crystal & system & method & remark & result \\
\hline
amorphous InGaZnO4 of low density (5.24 g/cm³) & Zn atom (bonded to 5 O; 3.93 Å from the defect) at an O vacancy holding one H (charge +1; as H on metal; the missing O was bonded to 2 In, 1 Ga and 1 Zn; nearest metals Ga at 1.8 Å, Zn at 2.0 Å, In at 2.5 Å, In at 3.1 Å and In at 3.7 Å) & HSE06 on r²SCAN geometries & such values missed their lab check; a learned potential made the glass & quadrupole coupling C_Q of ⁶⁷Zn 5.8 MHz \\
amorphous In-Ga-Zn oxide (In:Ga:Zn = 1:3:2) & Zn atom (bonded to 4 O; 2.54 Å from the defect) at interstitial H (charge -1; as a hydroxyl; nearest metals Zn at 2.5 Å, In at 2.7 Å, Ga at 2.8 Å, In at 2.8 Å and In at 3.0 Å) & HSE06 on r²SCAN geometries & such values missed their lab check; a learned potential made the glass; metals trap two of the electrons, and in HSE06 such forms are almost never as stable as charge +1; includes a lasting rearrangement of the glass & quadrupole coupling C_Q of ⁶⁷Zn -21.1 MHz \\
a-InGaZnO (In:Ga:Zn = 2:1:3) & Zn atom (bonded to 4 O; to 6 O without the defect; 3.15 Å from the defect) at interstitial H (charge -1; as a hydroxyl; nearest metals In at 2.5 Å, Zn at 2.7 Å, In at 2.8 Å, In at 2.8 Å and In at 3.1 Å) & r2SCAN & such values missed their lab check; a learned potential made the glass; it may ionize in a larger cell; metals trap two of the electrons, and in HSE06 such forms are almost never as stable as charge +1; includes a lasting rearrangement of the glass & quadrupole coupling C_Q of ⁶⁷Zn -17.1 MHz; field-gradient asymmetry η 0.52 \\
a-InGaZnO (In:Ga:Zn = 3:1:2) & Zn atom (bonded to 4 O; 3.97 Å from the defect) at an O vacancy (charge 0; the missing O was bonded to 3 In and 1 Zn; nearest metals Zn at 1.5 Å, In at 2.0 Å, In at 2.4 Å, In at 2.7 Å and In at 3.4 Å) & LAK on r²SCAN geometries & such values missed their lab check; a learned potential made the glass; includes a lasting rearrangement of the glass & quadrupole coupling C_Q of ⁶⁷Zn 25.0 MHz \\
a-InGaZnO (In:Ga:Zn = 2:1:1) & Zn atom (bonded to 4 O at 1.90 to 2.11 Å), non-defective cell, melt-quench realization 7 & HSE06 on r²SCAN geometries & such values missed their lab check; a learned potential made the glass & quadrupole coupling C_Q of ⁶⁷Zn 30.8 MHz \\
a-InZnO (In:Zn = 1:5) & Zn atom (bonded to 4 O; 2.51 Å from the defect) at an O vacancy holding two H (charge 0; as two H on metals; the missing O was bonded to 3 In; nearest metals In at 2.0 Å, In at 2.3 Å, In at 2.8 Å, Zn at 3.5 Å and Zn at 3.6 Å) & LAK on r²SCAN geometries & such values missed their lab check; a learned potential made the glass & quadrupole coupling C_Q of ⁶⁷Zn 15.7 MHz \\
a-InZnO (In:Zn = 1:3) & Zn atom (bonded to 4 O; 2.74 Å from the defect) at an O vacancy holding one H (charge +1; as H on metal; the missing O was bonded to 2 In and 2 Zn; nearest metals In at 2.1 Å, Zn at 2.2 Å, In at 2.5 Å, Zn at 2.7 Å and Zn at 2.7 Å) & HSE06 on r²SCAN geometries & such values missed their lab check; a learned potential made the glass & quadrupole coupling C_Q of ⁶⁷Zn 35.1 MHz \\
a-InGaZnO (In:Ga:Zn = 4:2:3) & Zn atom (bonded to 3 O and 1 H; to 4 O without the defect; 2.07 Å from the defect) at an O vacancy holding one H (charge +1; as H on metal; the missing O was bonded to 2 In and 1 Zn; nearest metals In at 2.0 Å, Zn at 2.1 Å, In at 2.1 Å, Ga at 3.5 Å and In at 3.5 Å) & HSE06 on r²SCAN geometries & such values missed their lab check; a learned potential made the glass & quadrupole coupling C_Q of ⁶⁷Zn 53.6 MHz \\
a-InGaZnO (In:Ga:Zn = 1:1:2) & Zn atom (bonded to 4 O; 3.68 Å from the defect) at an O vacancy (charge 0; the missing O was bonded to 2 Ga and 1 Zn; nearest metals Ga at 1.4 Å, Ga at 1.4 Å, Zn at 2.1 Å, In at 3.1 Å and Zn at 3.2 Å) & r2SCAN & such values missed their lab check; a learned potential made the glass & quadrupole coupling C_Q of ⁶⁷Zn 17.7 MHz; field-gradient asymmetry η 0.88 \\
a-InGaZnO (In:Ga:Zn = 1:2:1) & Zn atom (neighbours O at 1.99, 2.01, 2.10 and 2.11 Å; H at 1.82 Å; nearest metal Zn at 2.92 Å; 1.82 Å from the defect) at interstitial H (charge -1; as H on metal; nearest metals Zn at 1.8 Å, In at 1.9 Å, Zn at 2.8 Å, Ga at 3.0 Å and Zn at 3.2 Å) & LAK on r²SCAN geometries & such values missed their lab check; a learned potential made the glass; usually not the lowest form at this charge; includes a lasting rearrangement of the glass & quadrupole coupling C_Q of ⁶⁷Zn 13.1 MHz; field-gradient asymmetry η 0.58 \\
a-InGaZnO (In:Ga:Zn = 1:3:6) & Zn atom (bonded to 4 O at 1.94 to 2.09 Å), non-defective cell, melt-quench realization 3 & LAK on r²SCAN geometries & such values missed their lab check; a learned potential made the glass & quadrupole coupling C_Q of ⁶⁷Zn 13.5 MHz \\
a-InGaZnO (In:Ga:Zn = 1:1:4) & Zn atom (bonded to 4 O at 1.95 to 2.02 Å), non-defective cell, melt-quench realization 3 & LAK on r²SCAN geometries & such values missed their lab check; a learned potential made the glass & quadrupole coupling C_Q of ⁶⁷Zn 16.8 MHz \\